Computed values

Q: What does DFT (r2SCAN) give for Hf3ZrTi4Mn4Ru4 (space group P-43m) (remark: doubtful)?
A: The ΔHf is -0.39 eV atom⁻¹.

Q: What does PET-MAD-S 1.6 (machine-learned potential) give for Hf4Ti8BiSb3 (space group Cm)?
A: The ΔHf is -0.38 eV atom⁻¹.

Task: estimate the DFT (PBEsol) result for InGa4As3Sb2 (space group R3m).
Answer: ΔHf -0.18 eV atom⁻¹

Task: estimate the r²SCAN+SOC result for Ti3Ru (space group P4/mmm).
Answer: ΔHf -0.39 eV atom⁻¹

Task: estimate the DFT (r2SCAN) result for Ta3Nb4C7 (space group R-3m).
Answer: ΔHf -0.72 eV atom⁻¹

Q: What does rMS-RPBEl give for TaRhCuNi3 (space group R3m)?
A: The ΔHf is -0.24 eV atom⁻¹.

Q: What does hybrid DFT (HSE06) give for Ba3LaO4 (space group C2/m) (remark: doubtful: it includes the strain energy of another functional's geometry)?
A: The ΔHf is -2.65 eV atom⁻¹.

Q: What does OFR2 give for Rb2OsO4 (space group I-42m)?
A: The ΔHf is -1.34 eV atom⁻¹.

Q: What does hybrid DFT (HSE06) give for BaPdNiGa (space group R3m) (remark: doubtful: it includes the strain energy of another functional's geometry)?
A: The ΔHf is -0.55 eV atom⁻¹.

Task: estimate the r²SCAN+SOC result for HfZr2TiN4 (space group P3m1) (remark: doubtful: it includes the strain energy of another functional's geometry).
Answer: ΔHf -1.83 eV atom⁻¹

Task: estimate the DFT (r2SCAN) result for Cd3PbSnSe2Te3 (space group C2).
Answer: ΔHf -0.46 eV atom⁻¹

Task: estimate the DFT-LDA result for Nb4WMo5 (space group P4/mmm) (remark: doubtful: it includes the strain energy of another functional's geometry).
Answer: ΔHf -0.10 eV atom⁻¹

Task: estimate the DFT (PBEsol) result for a sheet of IrCo3Te8 (space group C2/m) (1 layer) (remark: doubtful: it includes the strain energy of another functional's geometry).
Answer: ΔHf 0.00 eV atom⁻¹

Q: What does r²SCAN+rVV10 give for LaZn2As2 (space group P-3m1) (remark: doubtful: it includes the strain energy of another functional's geometry)?
A: The ΔHf is -0.80 eV atom⁻¹.

Q: What does DFT (r2SCAN) give for RhAg2Au6 (space group Immm)?
A: The ΔHf is 0.01 eV atom⁻¹.

Q: What does DFT (PBEsol) give for Sr2UCu2S5 (space group C2/m)?
A: The ΔHf is -1.40 eV atom⁻¹.